WC gives rhombohedral GeP₃ (germanium triphosphide) (R3̄m) a calculated E_gap of 0.0 eV.